- cubic Pb2SnTiO6 [Fm-3m, No. 225]: PBEsol (remark: without LO-TO splitting) top optical phonon 799 cm⁻¹
- CaSnBr4 [C2/m]: rev-vdW-DF2 (remark: without LO-TO splitting) top optical phonon 209 cm⁻¹
- ScZr2As [Cmcm]: PBEsol (remark: without LO-TO splitting) top optical phonon 245 cm⁻¹
- orthorhombic IrPtCuAl3 [Pmm2, No. 25]: PET-OMat-S (machine-learned potential) (remark: without LO-TO splitting) top optical phonon 403 cm⁻¹